Zn₄Sc₃ in I4/mmm, tetragonal / GGA-PBEsol (remark: without LO-TO splitting) / highest Γ-point phonon frequency 217 1/cm
Ru₆AgPt in P2/m, monoclinic / GGA-PBEsol (remark: without LO-TO splitting) / highest Γ-point phonon frequency 249 1/cm
HgAgPS₂O₂ in C2, monoclinic / MACE-MPA-0 (machine-learned potential) (remark: without LO-TO splitting) / highest Γ-point phonon frequency 1009 1/cm
MgRb₂GeS₄ in I4̄2m, tetragonal / PET-MAD-S 1.6 (machine-learned potential) (remark: without LO-TO splitting) / highest Γ-point phonon frequency 390 1/cm
BiIrTi₆ in Pm3̄, cubic / vdW-DF-C09 (remark: without LO-TO splitting) / highest Γ-point phonon frequency 316 1/cm
V₂La₂C₃ in C2/m, monoclinic / SevenNet-l3i5 (machine-learned potential) (remark: without LO-TO splitting) / highest Γ-point phonon frequency 613 1/cm
Ag₃Ba₂Se₂S₂ in I4/mmm, tetragonal / PET-MAD-S 1.6 (machine-learned potential) (remark: without LO-TO splitting) / highest Γ-point phonon frequency 382 1/cm
Zn₃Cd₂SSe₄ in R3m, rhombohedral / Stillinger-Weber (force field) (remark: without LO-TO splitting) / highest Γ-point phonon frequency 423 1/cm
Ru₈W in I4/mmm, tetragonal / PET-OMat-S (machine-learned potential) (remark: without LO-TO splitting) / highest Γ-point phonon frequency 221 1/cm
Au₃Nb₄ in P6/mmm, hexagonal / GGA-PBEsol (remark: without LO-TO splitting) / highest Γ-point phonon frequency 269 1/cm
IrMnZrGe in F4̄3m, cubic / MACE-MPA-0+D3(BJ) (machine-learned potential) (remark: without LO-TO splitting) / highest Γ-point phonon frequency 215 1/cm
C₄H₆I₂N₂Zn in Cmcm, orthorhombic, at 8 GPa / r2SCAN+D3(BJ) (remark: without LO-TO splitting) / highest Γ-point phonon frequency 3265 1/cm
ZnFe₄Ti in F4̄3m, cubic / PET-OMat-S (machine-learned potential) (remark: without LO-TO splitting) / highest Γ-point phonon frequency 392 1/cm
IrPu₂ in P6̄2m, hexagonal / PET-OMat-S (machine-learned potential) (remark: without LO-TO splitting) / highest Γ-point phonon frequency 115 1/cm
ScNa₃Cl₆ in R3, rhombohedral / PET-OMat-S (machine-learned potential) (remark: without LO-TO splitting) / highest Γ-point phonon frequency 279 1/cm
MoPO₅ in C2/c, monoclinic / GGA-PBEsol (remark: without LO-TO splitting) / highest Γ-point phonon frequency 1044 1/cm
ZrAgSn in I4/mmm / MACE-MPA-0 (machine-learned potential) (remark: without LO-TO splitting) / highest Γ-point phonon frequency 187 1/cm
PtTlF₃ in Pm3̄m, cubic / BLYP (remark: without LO-TO splitting) / highest Γ-point phonon frequency 364 1/cm
Sn₄AgCo₁₅ in P4/mmm, tetragonal / GGA-PBEsol (remark: without LO-TO splitting) / highest Γ-point phonon frequency 258 1/cm
W4Mo3 in R-3m / SevenNet-0 (machine-learned potential) (remark: without LO-TO splitting) / highest Γ-point phonon frequency 176 1/cm
Na₂H₂Te in C2/c, monoclinic / PET-OMat-S (machine-learned potential) (remark: without LO-TO splitting) / highest Γ-point phonon frequency 4115 1/cm
FeB2 in P6/mmm, on the lattice of TaB2 / BLYP (remark: without LO-TO splitting) / highest Γ-point phonon frequency 499 1/cm
Al₅Ag₂Ti in I4/mmm, tetragonal / HSE (remark: without LO-TO splitting) / highest Γ-point phonon frequency 333 1/cm
hR24-tungsten triboride / PET-OMat-S (machine-learned potential) (remark: without LO-TO splitting) / highest Γ-point phonon frequency 987 1/cm
Cu₂CdI₄ in I4̄2m, tetragonal / GFN1-xTB (tight binding) (remark: without LO-TO splitting) / highest Γ-point phonon frequency 188 1/cm
Fe₄MoV₅ in P4/mmm, tetragonal / r²SCAN (remark: doubtful; without LO-TO splitting) / highest Γ-point phonon frequency 302 1/cm
Au₂PdF₅ in C2/m, monoclinic / SevenNet-l3i5 (machine-learned potential) (remark: doubtful: it relaxed to a cell whose proportions differ from the given one's by over 8%; without LO-TO splitting) / highest Γ-point phonon frequency 437 1/cm
Rb₃Cl₂Br in P3̄m1, trigonal / PBEsol+D3 (remark: without LO-TO splitting) / highest Γ-point phonon frequency 148 1/cm
In₉PdNi₅ in P31m, trigonal / PET-OMat-S (machine-learned potential) (remark: without LO-TO splitting) / highest Γ-point phonon frequency 221 1/cm
Zn₄Pt₄MgLi₃ in Cm, monoclinic / GGA-PBEsol (remark: without LO-TO splitting) / highest Γ-point phonon frequency 428 1/cm
CaLaRu4Ge4 in P4/mmm / GGA-PBEsol (remark: without LO-TO splitting) / highest Γ-point phonon frequency 289 1/cm
Nb₁₅Ti in Pm3̄m, cubic / HSE (remark: without LO-TO splitting) / highest Γ-point phonon frequency 215 1/cm